According to the Bethe-Salpeter equation for an X-ray absorption spectrum (on r2SCAN's bands), NO2F in Fmm2 has a cross-section at the first peak of the F K edge by the Bethe-Salpeter equation of 3.79 Mb.